DFT results

r2SCAN meta-GGA gives KAg2AsO4 in I-42m a calculated electronic band gap of 0.66 eV.
r²SCAN+rVV10 gives wurtz-kesterite ZnAg2SiS4 (gap: HSE06, wavelength: 589, thickness: 500) a calculated Kane energy at the minimum direct band gap of 1.77 eV.
r2SCAN meta-GGA gives the (111) Sn3SrSe4 surface in #6 a surface energy σ of 0.29 J m-2.
r²SCAN+rVV10 gives CdMgTeSe in #160 a phononic thermal conductivity κph parallel to the crystallographic a axis at 300 K from the BTE at the r2SCAN level of 7.05 W/(m K), a component of the lattice thermal conductivity tensor along b at 300 K (DFT-r2SCAN, BTE) of 7.05 W/(m K), a lattice thermal conductivity along the c axis at 300 K (BTE, r2SCAN) of 5.54 W/(m K), a phonon mean-free-path at a normalised accumulated thermal conductivity of 0.5 at 300 K (Peierls–Boltzmann equation, r²SCAN) of 48.9 nm, an isotropic average of the lattice thermal conductivity tensor at 300 K without isotopic disorder (phonon Boltzmann equation, r2SCAN meta-GGA) of 6.73 W/(m K) and a relative weight of four-phonon processes in the scattering of heat-conducting phonons at 300 K (r2SCAN Boltzmann transport) of 24.4 %.
Boltzmann equation in r²SCAN, with Cu's mass set to 6.9 gives chalcopyrite GaCuSe2 in #122 (temperature: 300, mass of: Cu, mass: 6.9) a κl,avg (300 K, BTE, r2SCAN, mass of one element modified) of 26.73 W/(m K), a lattice thermal conductivity along the most conductive direction at 300 K (BTE, r2SCAN, atomic mass of one element changed) of 27.28 W/(m K), a smallest principal component of the lattice thermal conductivity tensor at 300 K from the Boltzmann transport equation with r²SCAN and a modified mass for one element of 26.46 W/(m K), a lattice thermal conductivity anisotropy κ_max/κ_min at 300 K with one element's mass changed (BTE, r2SCAN) of 1.03, a r2SCAN BTE isotope-pure κph at T = 300 K, averaged over directions, with one element assigned a different mass of 27.75 W/(m K) and an average phonon linewidth-to-frequency ratio at 300 K from the r2SCAN Boltzmann transport equation with the mass of one element modified of 2.03 %.
a calculation of effective masses (r²SCAN on HSE06's structure, without spin-orbit coupling) predicts that BaSrNBr in R-3m (remark: or more) has an effective hole mass mh* along the direction of largest mass of 50 mₑ.
r2SCAN meta-GGA gives Zr3La2Si4 in #14 an E_f of -0.86 eV/atom.
r²SCAN+rVV10 gives Al2SbAs in #115 a volumetric mass density of 4.03 g/cm3, an energy above the lowest-energy combination of other phases of 37 meV atom⁻¹ and an atomisation energy per atom of 3.72 eV/atom.